| Formula | Symmetry | Case | Method | Remark | Result |
|---|---|---|---|---|---|
| intermediate of the gas-phase ligand exchange YCp3 + AlCl3 → YCp2Cl + AlCpCl2 | - | S = 0, new bonds formed and old bonds not yet broken | PW6B95-D3(BJ)//ωB97X-D3(BJ) | not checked against measurements | H(298 K) − ΣH(free reactants, 298 K) -123.4 kJ mol⁻¹ |
| sapphire (alumina) | - | yttrium–yttrium complex (Y_{Al}–Y_{Al}), charge -1, spin 1/2, about C1 symmetry, nucleus: O with 3 Al at 1.79 to 1.97 Å and 1 Y at 2.11 Å, 3.25 Å from the atom with the most spin | DD-PBE0 on HSE06 geometries | the sign means little, as η is near 1 | oxygen-17 quadrupole coupling constant (QCC) -3.18 MHz |
| Zn-Si co-doped h-BN-like GaN (8.33% Zn, 8.33% Si of cation sites), constrained to be planar | - | +2% biaxial strain relative to the wurtzite phase's (0001) plane, one Ga₄₀Zn₄Si₄N₄₈ SQS cell | PBEsol | the same calculation in HSE06 missed its lab check | calculated Eg (counting any defect levels) 1.49 eV |
| bare GaN(10-10) | - | surface Ga atom (bonded to 3 N, and to Mo of the adsorbate; level with the adsorbate-free surface's top heavy atom) beside intact adsorbed Mo(CO)6, coverage 1.01 per nm² | PBEsol ΔSCF on r²SCAN+rVV10 geometries | its lab check passed, but had no case like this | EB(Ga 2p3/2) − EB(substrate Ga 2p3/2) 0.92 eV |
| short-circuited TiN(111)/Hf₀.₅Zr₀.₅O₂(001)/TiN(111) capacitor with a polar Pca2_1 film and Ti-terminated electrodes | - | thickness 8 cation planes, ordered alloy, rock-salt TiN strained to the film's in-plane lattice, abrupt single-domain, P relative to the cubic fluorite reference, top interface reduced by 1/2 O per outermost cation, P oriented toward the top interface | LDA on r²SCAN+rVV10 geometries | not checked against measurements; the film became distorted at an interface | out-of-plane electric field in the film (negative when opposite to the polarization) -2.7 MV/cm |
| reaction Mo(N(CH3)2)4* → Mo(N(CH3)2)3* + N(CH3)2* on Si-terminated tetragonal MoSi2(112) precovered with 4.8 H per nm² | - | 1.65 nm² surface supercell | rev-vdW-DF2 | the saddle has no imaginary mode on a rigid slab; the surface itself rearranges | breaking Mo-N bond distance at the TS 4.01 angstrom; net QTAIM charge on the adsorbate in the transition state -0.63 e; ZPE difference between transition state and initial state -0.07 eV |
| a regular C-C bond near the interface of SiO2 on the polar faces of 4H-SiC (model 4) | - | 1.1 Å into the 4H-SiC from interface 1, the Si face, (0001), of 4H-SiC against SiO2, total charge 0, reaction: C-C + H2S → C-SH + H-C | r²SCAN+rVV10 | one path at one site in one model; an end point may not be fully relaxed; more than one step, with one saddle converged; not checked against measurements | apparent activation energy relative to the separated neutral site and gas-phase H₂S 4.00 eV |
| zircon (ZrSiO₄) | - | vacancy–vacancy complex (v_{O}–v_{O}), defect charge -3, electron spin 1/2, point symmetry ~C1 | PBEsol on HSE06 geometries | - | total spin population on the O atoms 0.21 electrons; total spin population on the Si atoms 0.09 electrons; total spin population on the Zr atoms 0.70 electrons |
| CdI2-type hafnium disulfide | - | titanium at the hafnium position | DD-RSH-CAM | this method missed its lab check | upper limit of the stable charge-state range 0.00 e; lowest stable charge state q -1 e |
| Ga dangling bond (backed by three N) with added SH near the interface of Al2SiO5 on GaN(0001) | - | 0.8 Å into the GaN from its (0001) gallium-face interface with Al₂SiO₅ (interface 1) | r2SCAN | one site in one model; the site was built around H, so may be tight; a lower structure may be missing; a nearby site is lower; a lower state of another sort isn't counted; its depth differs with its charge; not checked against measurements | E_bind (>0 = bound) relative to free SH•, charge +1 before and after -0.89 eV |
| third transition state in the aqueous cleavage of the Si-N bond of Si(NH2)F2-N(SiH3)2 (a cluster model of silicon nitride) by HO2⁻ (keeping its O-O bond) | - | 3 further explicit waters, etchant at 1 mol/L, associative path; at this point: Si-O forms | B3LYP-D4/C-PCM | the vibrations don't confirm a saddle | silicon–nitrogen separation along the bond to the leaving group 1.773 angstrom; magnitude of the imaginary wavenumber 24 cm-1; incipient Si–O bond length 2.917 angstrom; ∠(forming bond, bond to LG) 85 deg |
| a-In–Ga–Zn–O with cation ratio In:Ga:Zn = 5:1:6 | - | O atom (of those within 4 Å) whose 1s level changes most at an O vacancy (charge +2) | r²SCAN with half a core hole | such values missed their lab check; a learned potential made the glass; some sites aren't minima in HSE06; some sites include a lasting rearrangement of the glass | O K-edge absorption centroid shift relative to the same atom without the defect, averaged over 28 sites -0.17 eV; defect-induced shift of the O K-edge XAS centroid for the same atom (lowest of 28 sites) -0.69 eV; defect-induced shift of the O K-edge XAS centroid for the same atom (highest of 28 sites) 0.28 eV; 1σ spread in the O K-edge centroid shift across 28 sites 0.26 eV; O K-edge XAS center-of-mass shift vs. the same atom with no defect (avg. of the 3 sites with 2 O–In and 1 O–Zn bonds) -0.27 eV; averaged shift in the mean absorption energy of the O K edge relative to the same atom without the defect, 3 sites bonded to 4 In -0.15 eV |
| SiF₄* → SiF₃* + F* on Si-terminated tetragonal WSi₂(112) with 9.6 F/nm² preadsorbed | - | 1.24 nm² surface supercell | harmonic transition-state theory on optB88-vdW//rev-vdW-DF2 | the same calculation in rev-vdW-DF2 missed its lab check on clean surfaces' barriers; the surface itself rearranges; the layer rearranges into a higher form than its reference, and a lower one may exist; an adsorbed state may be short-lived; may include a further rebuilding of the surface | log10 of the reverse rate constant in s⁻¹ at 300 °C, per site at unit coverages 0.1 |
| molybdenum substituted for silicon at the coincidence interface between silicon-terminated CoSi₂(111) and nitrogen-terminated WC-structured TaN(0001) | - | one solute per 0.86 nm² of interface, lattice-matched at 7:12 surface cells with a 10.9° twist, mismatch strain of -2.2% and -2.2% taken up by TaN | RPBE | not checked against measurements; an idealized interface, with no sites tried inside the TaN; a lower structure may exist; the clean interface may be only metastable | ΔE_seg for the lowest-energy segregation site, bulk CoSi₂ substitutional reference (negative = attractive) -0.77 eV |
| cubic gallium arsenide | - | tin at the arsenic position, q = +1, S = 2/2, without phonon–carrier scattering, n_def = 1×10²⁰ cm⁻³ | HSE06 (partly with r²SCAN force constants) + T-matrix and Boltzmann transport | the same calculation in r2SCAN missed its lab check on dopants that give free carriers; the defect's scattering is probably a little low; leaves out scattering by the defect's spin or reorientation; rough, as its electronic state depends on the k-points | lattice thermal conductivity at 300 K with a boundary scattering length of 20 nm 5.44 W/(m·K); lattice thermal conductivity at 300 K with a boundary scattering length of 100 nm 10.2 W/(m·K); lattice thermal conductivity at 300 K with a boundary scattering length of 1000 nm 17.4 W/(m·K) |
| silicon carbide | P6₃mc | C vacancy at the C-type core of the Frank partial of vacancy character, 4H polytype, b = 1/4[0001], line direction ⟨11-20⟩, fault plane (0001), lowest-energy core found, one defect every 12.3 Å along the line | r2SCAN | this method missed its lab check in Si; may include the metastable core's own relaxation | binding energy to the dislocation (positive = attractive) for a mid-gap Fermi level, charge state 0 at the core and +2 in the bulk 4.66 eV; binding energy to the dislocation in charge state +2 (positive = attractive) 3.18 eV; binding energy to the dislocation in charge state +1 (positive = attractive) 4.11 eV; binding energy to the dislocation in charge state 0 (positive = attractive) 4.68 eV |
| amorphous indium zinc oxide with an atomic In:Zn ratio of 1:1 | - | O atom (bonded to 1 In and 3 Zn; 3.13 Å from the defect) at an O vacancy (charge 0; the missing O was bonded to 4 In; nearest metals In at 1.4 Å, In at 2.0 Å, In at 2.4 Å, In at 2.5 Å and Zn at 3.3 Å) | LAK on r²SCAN geometries | such values missed their lab check; a learned potential made the glass | ¹⁷O quadrupole coupling C_Q (eQV_zz/h) -1.43 MHz |
| dinickel silicide | Pnma | Co₂Si-type phase, cell edges b < a < c, stretched along [001] with zero transverse and shear stresses | r2SCAN | - | ε_trans along [100] at ε_axial = +1% -0.5 %; ε_trans along [100] at ε_axial = +2.5% -1.1 %; ε_trans along [100] at ε_axial = +5% -1.9 %; ε_trans along [100] at ε_axial = +7.5% -2.7 %; ε_trans along [100] at ε_axial = +10% -3.2 %; ε_trans along [100] at ε_axial = +12.5% -3.6 % |
| single Ag adatom on Cu(110) with both in-plane lattice constants reduced by 1.5% | - | - | transition-state theory on RPBE with r²SCAN+rVV10's prefactor | not checked against measurements | Γ_hop per path in the second easiest direction at 25 °C 2.1 s⁻¹; Γ_hop per path in the second easiest direction at 100 °C 590 s⁻¹; Γ_hop per path in the second easiest direction at 250 °C 350000 s⁻¹; Γ_hop per path in the second easiest direction at 400 °C 1.2e+07 s⁻¹ |
| excess Sb atom in non-crystalline Ta₄₀W₃₅Si₂₅ | - | largest-void insertion with ionic relaxation, mean of the per-site values | r2SCAN | not checked against measurements; a learned potential made the glass; an estimate, as the glass settled further at some sites | heat of solution relative to bulk Sb 1.84 eV |
| surface reaction CH₂CH(CH₂)O* + O* ⟶ CH₂CH(CH)O* + OH* on the Pt(111) slab | - | - | optB88-vdW//rev-vdW-DF2 | not checked against measurements | reaction energy relative to isolated adsorbed species, without coadsorbate interactions 0.62 eV |
| wurtzite aluminum nitride | - | boron–yttrium complex (B_{Al}–Y_{Al}), charge -1, spin 1/2, about Cs symmetry, nucleus: Al with 4 N at 1.88 to 1.92 Å and 1 B at 2.39 Å, 2.39 Å from the atom with the most spin, mean of 2 alike | PBEsol on HSE06 geometries | the sign means little, as η is near 1 | quadrupole coupling constant CQ(²⁷Al) 1.94 MHz |
| single Ag adatom at a type-A step edge (square microfacet) of Re(0001) | - | - | PBEsol | - | relative energy of the lower-edge step site (terrace = 0) -0.593 eV |
| O segregated at the fcc Al Σ5 (210)[001] symmetric tilt GB | - | areal solute density 1.12 atoms/nm² | r2SCAN | this method missed its lab check | impurity segregation energy at its preferred segregation site, relative to its preferred site in bulk aluminum (negative if bound) -0.23 eV |
| alpha-quartz silica | P3₂21 | aluminum–sulfur complex (Al_{Si}–S_{O}), charge +2, spin 1/2, about C1 symmetry, nucleus: Al with 4 O at 1.66 to 1.92 Å and 1 Si at 2.62 Å, part of the defect, 3.57 Å from the atom with the most spin | DD-PBE0 on HSE06 geometries | the sign means little, as η is near 1 | quadrupole coupling constant CQ(²⁷Al) 19.3 MHz |
| cobalt monosilicide | P2₁3 | P on Si's site near Si on Co's site | r2SCAN | not checked against measurements; may not be converged with the cell's size | formation energy referenced to P substituting for Co -0.79 eV |
| the gas-phase ion-pair formation e⁻ + Hf(NHMe)(NMe2)3 → Hf(NHMe)(NMe2)2⁺ + NMe2⁻ + e⁻ | - | - | B2GP-PLYP-D3(BJ)//ωB97X-D3(BJ) | not checked against measurements | thermochemical reaction threshold ΔE(0 K) 8.94 eV |
| MgO | Fm-3m | Sc on Mg's site next to Ti on Mg's site, charge 0, spin 3/2, about C2v symmetry, nucleus: Ti with 6 O at 2.17 to 2.23 Å, part of the defect and with the most spin | HSE06 | transition-metal guests' couplings missed their lab check; much of the isotropic part may be the PAW potential's error; the orbital term is left out, and may be large | ⁴⁷Ti hyperfine matrix eigenvalue with the smallest absolute value 21.1 MHz; ⁴⁷Ti principal hyperfine coupling constant (intermediate in magnitude) 25.5 MHz; largest-magnitude principal value of the ⁴⁷Ti hyperfine tensor 27.3 MHz; core contribution to A_iso(⁴⁷Ti) 35.6 MHz |
| bare (110) surface of RuAl | - | ordered monolayer of the phosphonic acid C6H7O3P (R-PO(OH)2 → RPO3* + H2, R = phenyl), packing density 3.19 molecules/nm², 2 per supercell | optB88-vdW on rev-vdW-DF2 geometries | not checked against measurements; r2SCAN+rVV10's magnetism here may be an artefact; the molecules pull a cation off the surface, and may etch it | monolayer formation energy per molecule from the uncoated substrate and the vapor (negative values favorable) -3.23 eV |
| aqueous [MoO(C₄H₄O₆)(OH)(H₂O)₂] complex | - | distorted octahedral, doublet, ligand bound by 1 alcohol O and 1 carboxyl O, protonated at alcohol O and carboxyl O; ligand, in any protonation state: L-tartrate | B3LYP-D4/C-PCM with no outer waters | - | r(O–H) for the most positive H 0.973 angstrom; zero-point energy 419.1 kJ mol⁻¹; molybdenum coordination number (CN) 6 |
| SiH₃Cl* → SiH₂Cl* + H* on NbSi₂(101̄2), Si-terminated, 3.9 N(CH₃)₂ nm⁻² precoverage | - | 1.53 nm² surface supercell | RPBE//rev-vdW-DF2 | the layer rearranges into a higher form than its reference, and a lower one may exist; any barrier to entering the layer is left out | saddle-point energy with respect to the gaseous reactant 0.92 eV |
| a free-standing (10-10) film of 6 cation layers cut from wurtzite (P63mc) AlN | - | 3×2 cell, bare, doped with 1 Sc for Al per 92 Å² cell, dopants in the middle layers | r²SCAN+rVV10 | not checked against measurements | solution energy (taking up rock-salt ScN and giving off wurtzite AlN) 1.288 eV per Sc; vacuum-level step change abs(ΔE_vac(doped) − ΔE_vac(undoped)) 0.04 eV |